Calculations on trigonal Ru3AlSi2 in P-3m1, #164 with PBE (remark: doubtful: it includes the strain energy of another functional's geometry) yield a mixing energy relative to RuAl and RuSi in the Pm-3m structure of -58.42 meV atom⁻¹.